Computed values

When the hydroxylated monoclinic HfO2(001) surface bearing 7.6 bridging OH/nm², after 0.9 OH/nm² were substituted by F (1.05 nm² surface cell) is calculated with r2SCAN+rVV10 (remark: from a provisional projection), the F-Hf ICOHP (avg.), added F attached to 2 Hf is -3.85 eV and the mean F-Hf bond order (ICOBI) for added F bonded to 2 Hf is 0.39.